DFT results

* Ca2Pd4Ga5 [Fmmm]: r2SCAN meta-GGA reflectance at a wavelength of 450 nm 47 %, reflectance at a wavelength of 550 nm 53 %, reflectance at a wavelength of 633 nm 59 %, reflectance at a wavelength of 650 nm 59 %
* La₂MgSnO₆ [R3̄, #148]: r2SCAN meta-GGA ab-plane effective electron mass 1.9 m₀, electron effective mass along c 1.6 m₀
* FePt14Ga [Amm2]: r2SCAN meta-GGA magnitude of the Fe spin magnetic moment with spin-orbit coupling 3.48 Bohr magnetons
* HfZr₂Co [Pnma, #62]: r2SCAN meta-GGA density of electronic states at ε_F 1.20 per eV per atom
* NaLiBeF4 [Pnma]: r2SCAN meta-GGA hull distance 0.0 meV atom⁻¹, atomisation energy per atom 4.72 eV atom⁻¹, density 2.54 g/cc
* Na2SrCeTe4 [P2/m]: r2SCAN+rVV10 average electron effective mass 30.00 m₀
* EuAl₃AmO₇ [Cmm2, #35]: r2SCAN meta-GGA magnitude of the Eu spin magnetic moment with spin-orbit coupling 6.48 Bohr magnetons, magnitude of the Am spin magnetic moment with spin-orbit coupling 5.60 Bohr magnetons, net spin moment with SOC 12.82 μB per formula unit
* AgBi2IrO8 [Cmmm], 193Ir Mössbauer spectrum: r2SCAN meta-GGA Ir isomer shift relative to Ir metal 0.27 mm/s
* SnGe₂As₃ [C2/m, #12]: r2SCAN+rVV10 stiffness coefficient c44 19.3 GPa, stiffness coefficient c55 15.8 GPa, stiffness coefficient c66 35.4 GPa, stiffness coefficient c15 14.2 GPa, stiffness coefficient c25 7.9 GPa, stiffness coefficient c35 14.4 GPa
* Tl₂Ag₂ThS₄ [C2/m, #12]: r2SCAN+rVV10 Tl 6s electron count per atom (filled states) 1.9, VBM-referenced center of mass of the occupied Tl 6s partial DOS -4.31 eV, Tl 6p electron count per atom (filled states) 0.9, Ag 4d electron count per atom (filled states) 9.8, VBM-referenced center of mass of the occupied Ag 4d partial DOS -3.60 eV, Th 6d electron count per atom (filled states) 2.3
* SrCa2Ir [Cmcm]: r2SCAN meta-GGA absolute value of eQV_zz/h at the calcium nucleus 2.09 MHz, highest nuclear quadrupole resonance frequency of calcium 0.444 MHz
* Nd₂SnS₅ [Pbam, #55]: HSE06 hybrid DFT (remark: 4f levels left out) theoretical minimum direct energy gap 0.72 eV
* VFe₂Ir [P4/mmm, #123]: r2SCAN+SOC magnetocrystalline anisotropy constant -5.75 MJ/m³, magnetocrystalline energy -0.61 meV per magnetic atom, spin-only magnetisation 0.85 T
* GdPdCd [P6̄2m, #189]: r2SCAN meta-GGA principal EFG component V_zz at the Gd site 1.93 ×10²¹ V/m², Gd quadrupolar asymmetry parameter η_Q 0.80, absolute value of eQV_zz/h at the gadolinium nucleus 59.2 MHz, highest nuclear quadrupole resonance frequency of gadolinium 32.6 MHz, principal EFG component V_zz at the Cd site -1.66 ×10²¹ V/m², Cd quadrupolar asymmetry parameter η_Q 0.40
* Li3VO4·6H2O [R3]: r2SCAN meta-GGA V 3d electron count per atom (filled states) 3.0, VBM-referenced center of mass of the occupied V 3d partial DOS -2.23 eV, O 2p electron count per atom (filled states) 5.0, VBM-referenced center of mass of the occupied O 2p partial DOS -2.58 eV, H 1s electron count per atom (filled states) 0.4, VBM-referenced center of mass of the occupied H 1s partial DOS -6.16 eV
* Hg₄Te₃Se [Pmn2₁, #31]: r2SCAN+rVV10 avg. Bader vol. (Hg) 29.2 Å³, avg. Bader vol. (Te) 39.2 Å³, avg. Bader vol. (Se) 31.4 Å³
* Cs3Sr2Br2Cl5 [I4/mmm]: r2SCAN+rVV10 V/N 38 A^3/atom
* Pt₂ZnGa₃ [Pmc2₁, #26]: r2SCAN meta-GGA Pt 5d electron count per atom (filled states) 9.0, E_F-referenced center of mass of the occupied Pt 5d partial DOS -4.23 eV, Zn 3d electron count per atom (filled states) 10, E_F-referenced center of mass of the occupied Zn 3d partial DOS -7.76 eV, Ga 4s electron count per atom (filled states) 1.1, E_F-referenced center of mass of the occupied Ga 4s partial DOS -7.28 eV
* Ca2CdSnBr8 [P2/m]: r2SCAN+rVV10 shifted to the HSE06 gap refractive index n (λ → ∞) 1.98, electronic part of the relative permittivity (ε_el) 3.93, RI at 589 nm 2.06, optical anisotropy Δn in the long-wavelength limit 0.057, refractive-index anisotropy at 589 nm 0.062, Abbe number V_d 18
* YCoS3 [Pnma]: r2SCAN meta-GGA electron density-of-states effective mass 3.9 m₀, effective density of states in the conduction band at room temperature 1.9e+20 cm^-3, energy offset of the second conduction band from the first 0.00 eV, effective hole mass 0.55 m₀, m*_DOS,h 0.69 m₀, effective density of states for holes at room temperature 1.4e+19 cm^-3
* Ba₄YPd₃O₁₂ [R3̄m, #166]: r2SCAN meta-GGA V/N 15 A^3/atom
* Y₂PtZn [P2₁/m, #11]: r2SCAN meta-GGA (remark: metallic, and in good metals electrons carry most of the heat) Pugh ratio (K/G) 3.43, longitudinal sound velocity 3.76 km/s, v_t 1.72 km/s, average sound velocity 1.94 km/s, Debye temperature 204 K, glass limit of κ_lat 0.50 W/m·K
* Cs₂CaYbBi₂ [P4̄m2, #115]: HSE06 hybrid DFT theoretical minimum direct energy gap 1.57 eV, theoretical fundamental gap including spin–orbit effects 0.99 eV, theoretical direct band gap with SOC 1.02 eV
* Mg₂PtO₄ [Imma, #74]: r2SCAN meta-GGA distance between the nearest magnesium and oxygen atoms 1.94 Å, distance between the nearest platinum and oxygen atoms 2.03 Å